Q: What does r2SCAN molecular dynamics give for one impact of a neutral 14.3 eV Xe atom on bare Pt(111) (incident at 45° from the normal, on a line that passes 1.40 Å from Pt at the top and 1.12 Å from Pt at the top, slab at 0 K, depths below the host's highest atom, negative above it) (remark: one trajectory, not a mean)?
A: The gain in potential energy (at 313.9 fs) is 2.91 eV.

Q: What does r2SCAN molecular dynamics give for one impact of a neutral 35 eV Ar atom on p(2×2) asymmetric-dimer model of clean Si(100) (at normal incidence, aiming point 0.1 Å from the highest Si atom, line of incidence 0.10 Å from surface Si and 1.82 Å from Si at a depth of 1.4 Å, substrate at 0 K, depths relative to the highest substrate atom, positive into the substrate) (remark: one trajectory, not a mean)?
A: The gain in potential energy (at 81.6 fs) is 17.34 eV, the gain in potential energy (at 162.9 fs) is 21.99 eV, the gain in potential energy (at 240 fs) is 18.02 eV, the gain in potential energy (at 296.8 fs) is 16.23 eV, the gain in potential energy (at 350.8 fs) is 14.51 eV and the gain in potential energy (at 392.8 fs) is 13.00 eV.

Task: estimate the r2SCAN molecular dynamics result for one impact of a neutral 25 eV He atom on clean (100)-oriented tungsten surface (projectile launched perpendicular to the surface, aimed to miss one top-layer tungsten atom by 1.29 Å and another by 1.64 Å, 0 K target, depths taken from the highest host atom, negative above it) (remark: one trajectory, not a mean).
Answer: gain in potential energy (at 0.4 fs) 0.05 eV, gain in potential energy (at 2.3 fs) 0.19 eV, gain in potential energy (at 4.1 fs) 0.55 eV, gain in potential energy (at 6 fs) 1.50 eV, gain in potential energy (at 8 fs) 4.87 eV and gain in potential energy (at 10.2 fs) 8.34 eV

Task: estimate the r2SCAN molecular dynamics result for the recoil ejection of H from the surface of amorphous SiO2 with 2.1 OSiMe3 and 2.1 OH per nm² (4.964 eV H recoil perpendicular to and away from the surface, outermost site, 1 H–C surface bond, cell area 1.45 nm², 0 K, one run) (remark: a learned potential made the glass).
Answer: gain in potential energy (at 1.86 fs) 1.68 eV, gain in potential energy (at 4.44 fs) 3.61 eV, gain in potential energy (at 8.74 fs) 4.34 eV, gain in potential energy (at 20 fs) 4.51 eV and gain in potential energy (at 42.08 fs) 4.67 eV

Q: What does r2SCAN molecular dynamics give for one impact of a neutral 25 eV Ar atom on chlorinated monoclinic HfO2(-111), with 2.3 terminal Cl and 6.9 bridging Cl per nm² (incident at 90° to the surface plane, undeflected path 0.48 Å from Cl and 1.72 Å from Hf, respectively 1.1 Å above and 0.6 Å below the highest host atom, depth positive below that atom, target temperature 0 K) (remark: one trajectory, not a mean)?
A: The gain in potential energy (at 390.7 fs) is 8.05 eV.

Task: estimate the r2SCAN molecular dynamics result for the recoil ejection of Si from the surface of pristine Si0.5Ge0.5(100) in the p(2×2) asymmetric-dimer configuration (single trajectory, Si bonded to 3 Ge atoms of the slab and 0.88 Å lower than the highest atom, given 6.391 eV of kinetic energy along the outward normal, 1.22 nm² supercell, T = 0 K).
Answer: gain in potential energy (at 85.05 fs) 5.50 eV, gain in potential energy (at 112.87 fs) 5.65 eV and gain in potential energy (at 148.64 fs) 5.73 eV